With LDA, we obtain for the (001) facet of GaLiO2 (P41212) (film 8.0 angstroms in thickness) (remark: doubtful: it includes the strain energy of another functional's geometry) an E_surf of 1.81 J/m².

With SevenNet-0 (machine-learned potential), we obtain for the (010) facet of Pb3Se2Te (P21/m) (film 6.6 angstroms in thickness) an E_surf of 0.35 J/m².

Calculations on the (010) surface of Mo2C (Pbcn) (9.1 Å film) with revPBE (remark: doubtful: it includes the strain energy of another functional's geometry) yield an E_surf of 2.94 J/m².

Calculations on the (110) facet of FeAl (Pm-3m) (film 8.0 angstroms in thickness) with PBE (remark: doubtful: it includes the strain energy of another functional's geometry) yield an E_surf of 1.93 J/m².

With PBE, we obtain for the (11-20) surface of TiHfCN (R3m) (9.5 Å film) an E_surf of 3.07 J/m².

Calculations on the (11-20) facet of MoHfN2 (P-6m2) (film 5.9 angstroms in thickness) with PET-MAD-S 1.6 (machine-learned potential) yield an E_surf of 2.54 J/m².

Calculations on the (0001) facet of hexagonal close-packed Rh (film 13.2 angstroms in thickness) with PBE yield an E_surf of 1.96 J/m².

With LDA, we obtain for the (11-20) facet of Al2Ga3Sb5 (R3m) (film 4.4 angstroms in thickness) (remark: doubtful: it includes the strain energy of another functional's geometry) an E_surf of 0.55 J/m².

With PBEsol, we obtain for the (010) facet of W4Ti (Fmmm) (film 6.7 angstroms in thickness) an E_surf of 3.36 J/m².

With PET-OMAD-S (machine-learned potential), we obtain for the (010) facet of TiSiO4 (Cmmm) (film 15.7 angstroms in thickness) an E_surf of 1.16 J/m².

With LDA, we obtain for the (0001) facet of 4H hexagonal Ag (film 7.1 angstroms in thickness) an E_surf of 1.13 J/m². In experiments on Ag (Fm-3m), the mean surface energy is 1.12 J/m² (solid at melting point).

Calculations on the (001) facet of CaSrGe (Pnma) (film 9.2 angstroms in thickness) with SevenNet-l3i5 (machine-learned potential) yield an E_surf of 0.38 J/m².

Calculations on the (010) facet of CoVSi (Pnma) (film 7.0 angstroms in thickness) with PBEsol yield an E_surf of 3.34 J/m².

Calculations on the (110) surface of zinc-blende BP (F-43m) (9.6 Å film) with MACE-MPA-0+D3(BJ) (machine-learned potential) yield an E_surf of 2.22 J/m².

Calculations on the (010) facet of SnSiO4 (Cmmm) (film 9.7 angstroms in thickness) with PBEsol yield an E_surf of 1.33 J/m².

With PBE, we obtain for the (11-20) facet of CuBaP (P63/mmc) (film 4.2 angstroms in thickness) an E_surf of 0.58 J/m².

With r²SCAN, we obtain for the (11-20) facet of WTaN2 (P3m1) (film 6.1 angstroms in thickness) (remark: doubtful: it includes the strain energy of another functional's geometry) an E_surf of 1.21 J/m².

Calculations on the (11-20) surface of Al5P3As2 (R3m) (3.9 Å film) with PBE (remark: doubtful: it includes the strain energy of another functional's geometry) yield an E_surf of 0.65 J/m².

With vdW-DF2, we obtain for the (11-20) facet of MoZrLi2O6 (R-3) (film 7.6 angstroms in thickness) (remark: doubtful: it includes the strain energy of another functional's geometry) an E_surf of 1.12 J/m².

With PBE, we obtain for the (110) facet of rock salt LiH (film 11.4 angstroms in thickness) an E_surf of 0.73 J/m².

With LDA, we obtain for the (001) facet of B1 AlN (film 22.2 angstroms in thickness) (remark: doubtful: it includes the strain energy of another functional's geometry) an E_surf of 1.74 J/m².

Calculations on the (10-10) surface of Ti3CN2 (P-3m1) (7.9 Å film) with r²SCAN (remark: doubtful: it includes the strain energy of another functional's geometry) yield an E_surf of 3.19 J/m².

Calculations on the (11-20) facet of NbTaN2 (P-6m2) (film 4.4 angstroms in thickness) with r²SCAN (remark: doubtful: it includes the strain energy of another functional's geometry) yield an E_surf of 3.34 J/m².

With PBEsol, we obtain for the (110) facet of cubic Na2S (film 11.6 angstroms in thickness) (remark: doubtful: it includes the strain energy of another functional's geometry) an E_surf of 0.41 J/m².